Computed values

Q: What does r2SCAN give for amorphous ZrSi (atomic ratio Zr:Si = 73:27) (remark: a learned potential made the glass; this method failed its lab check)?
A: The κ_total(600 K) is 8.72 W m⁻¹ K⁻¹.

Task: estimate the r2SCAN result for amorphous ZrNi (atomic ratio Zr:Ni = 66:34) (remark: a learned potential made the glass; this method failed its lab check).
Answer: κ_total(600 K) 9.79 W m⁻¹ K⁻¹

Q: What does r2SCAN give for amorphous Zr₇B₃ (remark: a learned potential made the glass; this method failed its lab check)?
A: The κ_total(600 K) is 8.67 W m⁻¹ K⁻¹.

Task: estimate the r2SCAN result for amorphous Zr50N35Ta10B5 (remark: a learned potential made the glass; some cells are partly ordered; this method failed its lab check).
Answer: κ_total(600 K) 6.07 W m⁻¹ K⁻¹

Q: What does r2SCAN give for amorphous ZrCa (atomic ratio Zr:Ca = 54:46) (remark: a learned potential made the glass; the alloy has partly unmixed; this method failed its lab check)?
A: The κ_total(600 K) is 9.26 W m⁻¹ K⁻¹.

Q: What does r2SCAN give for amorphous WNiNbMo (atomic ratio W:Ni:Nb:Mo = 62:14:13:11) (remark: a learned potential made the glass; some cells are partly ordered; this method failed its lab check)?
A: The κ_total(600 K) is 12.1 W m⁻¹ K⁻¹.

Q: What does r2SCAN give for amorphous W71Al29 (remark: a learned potential made the glass; some cells are partly ordered; this method failed its lab check)?
A: The κ_total(100 K) is 1.78 W m⁻¹ K⁻¹, the κ_total(150 K) is 2.51 W m⁻¹ K⁻¹, the κ_total(200 K) is 3.22 W m⁻¹ K⁻¹, the κ_total(250 K) is 3.93 W m⁻¹ K⁻¹, the κ_total(400 K) is 6.08 W m⁻¹ K⁻¹ and the κ_total(500 K) is 7.54 W m⁻¹ K⁻¹.

Q: What does r2SCAN give for amorphous W55B40Ta5 (remark: a learned potential made the glass; this method failed its lab check)?
A: The κ_total(600 K) is 9.18 W m⁻¹ K⁻¹.

Task: estimate the r2SCAN result for amorphous Mg70Zn27Au3 (remark: a learned potential made the glass; this method failed its lab check).
Answer: κ_total(100 K) 5.70 W m⁻¹ K⁻¹, κ_total(150 K) 8.35 W m⁻¹ K⁻¹, κ_total(200 K) 10.9 W m⁻¹ K⁻¹, κ_total(250 K) 13.4 W m⁻¹ K⁻¹, κ_total(400 K) 20.7 W m⁻¹ K⁻¹ and κ_total(500 K) 25.5 W m⁻¹ K⁻¹

Q: What does r2SCAN give for amorphous Mo72Ti16Y12 (remark: a learned potential made the glass; some cells are partly ordered; this method failed its lab check)?
A: The κ_total(100 K) is 2.40 W m⁻¹ K⁻¹, the κ_total(150 K) is 3.43 W m⁻¹ K⁻¹, the κ_total(200 K) is 4.41 W m⁻¹ K⁻¹, the κ_total(250 K) is 5.37 W m⁻¹ K⁻¹, the κ_total(400 K) is 8.26 W m⁻¹ K⁻¹ and the κ_total(500 K) is 10.2 W m⁻¹ K⁻¹.

Q: What does r2SCAN give for amorphous Mg₇Ga₂Zn (remark: a learned potential made the glass; this method failed its lab check)?
A: The κ_total(600 K) is 21.8 W m⁻¹ K⁻¹.

Q: What does r2SCAN give for amorphous CuNb (atomic ratio Cu:Nb = 72:28) (remark: a learned potential made the glass; the alloy has partly unmixed; this method failed its lab check)?
A: The κ_total(100 K) is 2.56 W m⁻¹ K⁻¹, the κ_total(150 K) is 3.63 W m⁻¹ K⁻¹, the κ_total(200 K) is 4.64 W m⁻¹ K⁻¹, the κ_total(250 K) is 5.64 W m⁻¹ K⁻¹, the κ_total(400 K) is 8.64 W m⁻¹ K⁻¹ and the κ_total(500 K) is 10.6 W m⁻¹ K⁻¹.

Task: estimate the r2SCAN result for amorphous CaTiMg (atomic ratio Ca:Ti:Mg = 68:20:12) (remark: a learned potential made the glass; the alloy has partly unmixed; this method failed its lab check).
Answer: κ_total(100 K) 2.75 W m⁻¹ K⁻¹, κ_total(150 K) 3.97 W m⁻¹ K⁻¹, κ_total(200 K) 5.15 W m⁻¹ K⁻¹, κ_total(250 K) 6.30 W m⁻¹ K⁻¹, κ_total(400 K) 9.73 W m⁻¹ K⁻¹ and κ_total(500 K) 12.0 W m⁻¹ K⁻¹

Task: estimate the r2SCAN result for amorphous ZrWBP (atomic ratio Zr:W:B:P = 69:19:7:5) (remark: a learned potential made the glass; this method failed its lab check).
Answer: κ_total(600 K) 9.63 W m⁻¹ K⁻¹

Q: What does r2SCAN give for amorphous WNi (atomic ratio W:Ni = 61:39) (remark: a learned potential made the glass; some cells are partly ordered; this method failed its lab check)?
A: The κ_total(600 K) is 11.4 W m⁻¹ K⁻¹.

Task: estimate the r2SCAN result for amorphous WNiBP (atomic ratio W:Ni:B:P = 40:25:10:25) (remark: a learned potential made the glass; this method failed its lab check).
Answer: κ_total(100 K) 1.54 W m⁻¹ K⁻¹, κ_total(150 K) 2.17 W m⁻¹ K⁻¹, κ_total(200 K) 2.78 W m⁻¹ K⁻¹, κ_total(250 K) 3.38 W m⁻¹ K⁻¹, κ_total(400 K) 5.21 W m⁻¹ K⁻¹ and κ_total(500 K) 6.46 W m⁻¹ K⁻¹

Task: estimate the r2SCAN result for amorphous TaN (atomic ratio Ta:N = 65:35) (remark: a learned potential made the glass; some cells are partly ordered; this method failed its lab check).
Answer: κ_total(100 K) 1.46 W m⁻¹ K⁻¹, κ_total(150 K) 2.04 W m⁻¹ K⁻¹, κ_total(200 K) 2.59 W m⁻¹ K⁻¹, κ_total(250 K) 3.12 W m⁻¹ K⁻¹, κ_total(400 K) 4.67 W m⁻¹ K⁻¹ and κ_total(500 K) 5.71 W m⁻¹ K⁻¹

Q: What does r2SCAN give for amorphous Ti₃Al (remark: a learned potential made the glass; some cells are partly ordered; this method failed its lab check)?
A: The κ_total(600 K) is 8.09 W m⁻¹ K⁻¹.

Q: What does r2SCAN give for amorphous Ta₂W₂Si (remark: a learned potential made the glass; this method failed its lab check)?
A: The κ_total(100 K) is 1.75 W m⁻¹ K⁻¹, the κ_total(150 K) is 2.47 W m⁻¹ K⁻¹, the κ_total(200 K) is 3.17 W m⁻¹ K⁻¹, the κ_total(250 K) is 3.85 W m⁻¹ K⁻¹, the κ_total(400 K) is 5.93 W m⁻¹ K⁻¹ and the κ_total(500 K) is 7.35 W m⁻¹ K⁻¹.

Q: What does r2SCAN give for amorphous Zr57Ir26Ta17 (remark: a learned potential made the glass; this method failed its lab check)?
A: The κ_total(600 K) is 9.76 W m⁻¹ K⁻¹.

Task: estimate the r2SCAN result for amorphous Ta₄Ni (remark: a learned potential made the glass; some cells are partly ordered; this method failed its lab check).
Answer: κ_total(100 K) 2.06 W m⁻¹ K⁻¹, κ_total(150 K) 2.91 W m⁻¹ K⁻¹, κ_total(200 K) 3.73 W m⁻¹ K⁻¹, κ_total(250 K) 4.55 W m⁻¹ K⁻¹, κ_total(400 K) 7.03 W m⁻¹ K⁻¹ and κ_total(500 K) 8.71 W m⁻¹ K⁻¹

Task: estimate the r2SCAN result for amorphous Ni51Ta49 (remark: a learned potential made the glass; this method failed its lab check).
Answer: κ_total(100 K) 1.97 W m⁻¹ K⁻¹, κ_total(150 K) 2.80 W m⁻¹ K⁻¹, κ_total(200 K) 3.60 W m⁻¹ K⁻¹, κ_total(250 K) 4.40 W m⁻¹ K⁻¹, κ_total(400 K) 6.78 W m⁻¹ K⁻¹ and κ_total(500 K) 8.37 W m⁻¹ K⁻¹

Q: What does r2SCAN give for amorphous MoTa (atomic ratio Mo:Ta = 59:41) (remark: a learned potential made the glass; this method failed its lab check)?
A: The κ_total(600 K) is 13.2 W m⁻¹ K⁻¹.

Q: What does r2SCAN give for amorphous Mg60Ni21Al19 (remark: a learned potential made the glass; this method failed its lab check)?
A: The κ_total(100 K) is 3.13 W m⁻¹ K⁻¹, the κ_total(150 K) is 4.58 W m⁻¹ K⁻¹, the κ_total(200 K) is 5.96 W m⁻¹ K⁻¹, the κ_total(250 K) is 7.30 W m⁻¹ K⁻¹, the κ_total(400 K) is 11.3 W m⁻¹ K⁻¹ and the κ_total(500 K) is 14.0 W m⁻¹ K⁻¹.